Computed values

rhombohedral Pt2NiSi4 (space group R-3m, No. 166), (11-20) face, 7.5 Å film by r²SCAN => electron work function 4.98 eV
6R-CaSi2, (11-20) face, 7.7 Å film by PBEsol => D(E) averaged from about 0.2 eV below to about 0.2 eV above EF 0.328 states/eV per atom
La3Rh2 (space group R-3) by HSE12s => D(E) averaged from about 0.4 eV below to about 0.4 eV above EF 0.670 states/eV per atom
cubic MoCoGa (space group F-43m, No. 216), Mn_{Co} defect, 1 in 8 by LDA (remark: doubtful) => ΔE_sub 1.04 eV
tetragonal Sr2SnSb2 (space group P4/mbm, No. 127) by LDA (remark: doubtful: it includes the strain energy of another functional's geometry) => E_form -0.76 eV per atom
WPtNi (space group I4mm), (100) surface, 6.8 Å film by vdW-DF-cx => electron work function 4.62 eV
Hg (space group P63/mmc) by r2SCAN+D3(BJ)-ATM => computed gap between the highest occupied and lowest unoccupied levels 0.000 eV
orthorhombic ScHf2NiCu2Al3 (space group Amm2, No. 38) by r²SCAN => unit-cell parameter a 3.983 Å, lattice parameter b 11.16 Å, c-axis lattice parameter 6.463 Å